Computed values

With LDA, we obtain for TiBa₃Se₅ [I4/mcm] (remark: doubtful: it includes the strain energy of another functional's geometry) an E_form of -1.8 eV/atom. With BEEF-vdW, we obtain for Ag₂CaAs₂ [P3̄m1] an E_form of -0.3 eV/atom. Calculations on NbPtZn [P-6m2] with revTPSS yield an E_form of -0.5 eV/atom. Calculations on AlHgAgTe₃ [Cm] with PET-OMat-S+D3(BJ) (machine-learned potential) yield an E_form of -0.2 eV/atom. With MS2, we obtain for RhLa₂ [R3̄m] (remark: doubtful: it includes the strain energy of another functional's geometry) an E_form of -0.5 eV/atom. Calculations on ZnCu₂Cl₄ [P4̄2m] with PET-OMat-S (machine-learned potential) yield an E_form of -0.9 eV/atom. With optB86b-vdW, we obtain for Zr₃HfC₂N₂ [Pmmm] (remark: doubtful: it includes the strain energy of another functional's geometry) an E_form of -1.6 eV/atom. Calculations on La₂CuGeAl₆ [P4mm] with PET-OMat-S (machine-learned potential) yield an E_form of -0.4 eV/atom. Calculations on Sn₂PtS₅Se [P3m1] with r²SCAN+D3(BJ) yield an E_form of -0.6 eV/atom. Calculations on LaK₃Br₆ [C2/m] with PBEsol yield an E_form of -2.0 eV/atom. With r²SCAN+D3(BJ)-ATM, we obtain for GaInSSe [P6₃mc] an E_form of -0.7 eV/atom. With LAK, we obtain for Cu₄ZrLi [F4̄3m] (remark: doubtful: it includes the strain energy of another functional's geometry) an E_form of 0.0 eV/atom. Calculations on NbTi₂N₃ [Immm] with PET-OMat-S (machine-learned potential) yield an E_form of -1.5 eV/atom. With LDA, we obtain for Ca2IrCdC [P4/mmm] (remark: doubtful: it includes the strain energy of another functional's geometry) an E_form of -0.3 eV/atom. Calculations on AgPt₃Pd [C2/c] with r²SCAN+rVV10 yield an E_form of 0.0 eV/atom. With AM05, we obtain for Ga₃In₂P₃S₃ [Pmm2] (remark: doubtful: it includes the strain energy of another functional's geometry) an E_form of -0.4 eV/atom.